| compound | symmetry | method | result | experiment |
|---|---|---|---|---|
| α-caustic soda | - | rev-vdW-DF2 | ΔH$_f$ -1.4 eV per atom | formation enthalpy -425 kJ/mol (rhombic, 298 K) |
| orthorhombic Al$_4$BaO$_7$ | Pnma, No. 62 | the Bethe-Salpeter equation (on r²SCAN's bands) | total oscillator strength density of the lowest-lying bright exciton 0.15 per nm³; ΔE$_{ST}$ 119.9 meV; oscillator strength f of the lowest-energy bright exciton, maximized over light polarization 0.5 per nm³; E$_b$^BSE (lowest singlet exciton) 0.724 eV; energy of the first bright exciton relative to the lowest singlet exciton 212 meV; offset above S$_1$ of the lowest singlet exciton that is not optically dark 112 meV | - |
| hexagonal Ge$_2$Ni$_3$Sr | P6$_3$/mmc, No. 194 | r²SCAN+rVV10 | net spin moment 0.0 μB/atom | - |
| orthorhombic CuFSSr | Cmme, No. 67 | r²SCAN | mean refractive index change per unit pressure 10.31 10⁻³ per GPa; stress-optical constant C$_{max}$ 24.9 per TPa; largest longitudinal-mode acousto-optic figure of merit 23.2 10⁻¹⁵ s³/kg | - |